formula & symmetry & functional & average volume per atom [Å3/atom] \\
\hline
O$_2$S$_8$Zr$_5$ & #12 & r²SCAN+rVV10 & 21 \\
AlCMg$_2$ & #166 & DFT (r2SCAN) & 16 \\
LiGeS2 & R-3m & DFT (r2SCAN) & 17 \\
Na2CoF4 & Pbam & DFT (r2SCAN) & 12 \\